Calculated properties

formula	symmetry	system	method	remark	result
ReO3-type F3Sc	-	F-site O	r²SCAN with HSE06 band edges	-	zero phonon line (electron capture at charge 0) 4.65 eV; relaxation energy (electron capture at charge 0) 2.07 eV; mean phonon energy (electron capture at charge 0) 54 meV; lower bound on the Huang Rhys factor (electron capture at charge 0) 38.5; classical barrier to nonradiative capture (electron capture at charge 0) 0.80 eV; emission peak if radiative (electron capture at charge 0) 2.57 eV
As2BK3	C2/c	vacant B site	r²SCAN+rVV10 with HSE06 band edges	-	zero phonon line (electron capture at charge 0) 0.43 eV; relaxation energy (electron capture at charge 0) 0.40 eV; mean phonon energy (electron capture at charge 0) 22 meV; lower bound on the Huang Rhys factor (electron capture at charge 0) 18.0; classical barrier to nonradiative capture (electron capture at charge 0) 0.00 eV
BeCdS2	Pna21	Cd self-interstitial	r²SCAN with HSE06 band edges	-	zero phonon line (hole capture at charge +1) 2.48 eV; relaxation energy (hole capture at charge +1) 0.52 eV; mean phonon energy (hole capture at charge +1) 41 meV; lower bound on the Huang Rhys factor (hole capture at charge +1) 12.7; classical barrier to nonradiative capture (hole capture at charge +1) 1.84 eV; emission peak if radiative (hole capture at charge +1) 1.96 eV
O8P2SnSrZn	P-1	Sn-site Sb	r²SCAN with HSE06 band edges	further charges may be stable	zero phonon line (hole capture at charge -1) 2.70 eV; relaxation energy (hole capture at charge -1) 1.29 eV; mean phonon energy (hole capture at charge -1) 46 meV; lower bound on the Huang Rhys factor (hole capture at charge -1) 28.3; classical barrier to nonradiative capture (hole capture at charge -1) 0.39 eV; emission peak if radiative (hole capture at charge -1) 1.41 eV